Computed values

At the r2SCAN meta-GGA level, polar orthorhombic (Pca2_1) Hf0.5Zr0.5O2, La on 3.12% of cation sites, Gd on 3.12% of cation sites, compensating O vacancies on 1.56% of O sites (stress-free, one quasi-random Hf15Zr15LaGdO63 cell, uniform polarization reversal with oxygen crossing the cation planes, through Pbcm) (remark: the same calculation in r2SCAN+rVV10 missed its lab check; real films switch at far lower fields) shows an intrinsic coercive field from the path's steepest slope (forward) of 16.9 MV/cm and an intrinsic coercive field from the path's steepest slope (backward) of 17.2 MV/cm. According to PBEsol ΔSCF on r2SCAN+rVV10 geometries, an N atom (bonded to 2 H and N, and to Zr of the surface) of intact adsorbed N2H4 on hydroxylated monoclinic ZrO2(-111), with 4.5 bridging OH per nm² (coverage 0.75 per nm²) (remark: not checked against measurements) has a core-level N 1s binding-energy shift (relative to N bonded to 2 H and N in gaseous N2H4) of -0.52 eV.